Simulation summary

DFT-r2SCAN predicts that NiFe8Y3 in R-3m has an EFG Vzz (Ni) of -2.38 ×10²¹ V/m², a Ni-site field-gradient asymmetry parameter of 0.00, an unsigned quadrupole coupling constant (QCC) of Ni of 9.34 MHz and a position of the highest-frequency peak in the nickel NQR spectrum of 4.67 MHz.